Calculated properties

gaseous BrF2, name: bromine difluoride
functional: G0W0@ωB97X-D3(BJ)//ωB97X-D3(BJ)
remark: not checked against measurements
BE of occupied level 13 (levels counted from the highest, degeneracies grouped): 26.1 eV
BE of occupied level 14 (levels counted from the highest, degeneracies grouped): 27.1 eV
BE of occupied level 15 (levels counted from the highest, degeneracies grouped): 36.4 eV
BE of occupied level 16 (levels counted from the highest, degeneracies grouped): 37.0 eV

gaseous Rh(O)H2, name: dihydridooxorhodium
functional: G0W0@ωB97X-D3(BJ)//ωB97X-D3(BJ)
remark: not checked against measurements
BE of occupied level 13 (levels counted from the highest, degeneracies grouped): 14.7 eV
BE of occupied level 14 (levels counted from the highest, degeneracies grouped): 27.8 eV
BE of occupied level 15 (levels counted from the highest, degeneracies grouped): 29.0 eV